Q: What does GGA-PBEsol give for Ir3Pt3Rh2 (C222)?
A: The bulk modulus K is 328 GPa.

Q: What does SevenNet-l3i5 (machine-learned potential) give for C3Nb2Ti (C2/m)?
A: The bulk modulus K is 280 GPa.

Task: estimate the r²SCAN result for Cu2HfRb2Te4 (C222).
Answer: bulk modulus K 25 GPa

Q: What does PET-OMAD-S (machine-learned potential) give for BiHfSbZr (P-3m1)?
A: The bulk modulus K is 98 GPa.

Task: estimate the PET-OMAD-S (machine-learned potential) result for C2Nb5 (C2/c).
Answer: bulk modulus K 195 GPa

Q: What does PET-OMAD-S+D3(BJ) (machine-learned potential) give for Bi2SbScTe6 (Pm)?
A: The bulk modulus K is 44 GPa.

Task: estimate the MACE-MPA-0 (machine-learned potential) result for Lu2NbO8Ta (P2).
Answer: bulk modulus K 112 GPa

Q: What does GGA-PBEsol give for Ag2As2AuK3 (C2/m)?
A: The bulk modulus K is 27 GPa.

Q: What does GGA-PBEsol give for C8La (P6/mmm)?
A: The bulk modulus K is 185 GPa.

Task: estimate the Stillinger-Weber (force field) result for Hg2Te3Zn (I-4m2).
Answer: bulk modulus K 46 GPa

Task: estimate the PET-OMat-S (machine-learned potential) result for Ca2LaCu4Ga2 (C2/m).
Answer: bulk modulus K 59 GPa

Task: estimate the GGA-PBEsol result for GeNi3Rh4 (I4/mmm).
Answer: bulk modulus K 244 GPa

Task: estimate the MACE-MPA-0 (machine-learned potential) result for CoGa2 (I4/mmm).
Answer: bulk modulus K 98 GPa

Q: What does GGA-PBEsol give for palladium phosphide sulfide (PdPS) (P213)?
A: The bulk modulus K is 130 GPa.

Task: estimate the r²SCAN result for BC3Ca4Ru4 (I4mm).
Answer: bulk modulus K 60 GPa

Q: What does GGA-PBEsol give for In2SSe (Pmn21) (remark: doubtful: it relaxed to a cell whose proportions differ from the given one's by over 8%)?
A: The bulk modulus K is 33 GPa.

Task: estimate the GGA-PBEsol result for MnNi6Sn (Fm-3m).
Answer: bulk modulus K 191 GPa

Task: estimate the SevenNet-0+D3(BJ) (machine-learned potential) result for Re2SeTe3 (P-1).
Answer: bulk modulus K 44 GPa

Task: estimate the GGA-PBEsol result for Cs2I4Te (I4/mmm).
Answer: bulk modulus K 8 GPa

Q: What does GGA-PBEsol give for HfMnRhTi (P4mm)?
A: The bulk modulus K is 199 GPa.

Q: What does PET-OMAD-S (machine-learned potential) give for Mo6Nb3W (P21/m)?
A: The bulk modulus K is 228 GPa.

Q: What does PET-OMat-S (machine-learned potential) give for Al3As5Ga2InP (Cm)?
A: The bulk modulus K is 63 GPa.

Q: What does GGA-PBEsol give for Co5Pt3Ni6 (P3m1)?
A: The bulk modulus K is 241 GPa.

Task: estimate the GGA-PBEsol result for PbNbF6 (Fm-3m).
Answer: bulk modulus K 52 GPa